Computed values

We ran PET-OMAD-S (machine-learned potential) on NiCoB₂ (P2₁/m) (-1% uniaxial strain along [100]) and found that its strain energy per atom is 0.858 meV atom⁻¹ and its σ (uniaxial, tension positive) is -3.620 GPa.